Simulation summary

[HSE] substitutional Ge on an In site with added H near the amorphous HfO2/amorphous In2O3 interface, 3.1 Å into the amorphous In2O3 from interface 1 (remark: one site in one model; shallow levels aren't counted): stable charge with the Fermi level at the VBM of amorphous In2O3 = 4 e, stable charge with the Fermi level at the CBM of amorphous In2O3 = 2 e